First-principles data

crystal  system  functional  remark  ground-state q_Bader(O) [e]
(101) face of alpha-cristobalite SiO2 with 2.4 O-bound trimethylsilyl groups and 2.4 OH groups per square nanometre  O atom (in O3; bonded to O, and to C of the surface; accepting an H bond from O) of reacted O3 (turned into CH3O3 (with CH3 from the slab, on Si)), coverage 0.61 per nm²  r2SCAN on r2SCAN+rVV10 geometries  one of several forms of this termination; other products may be lower  -0.56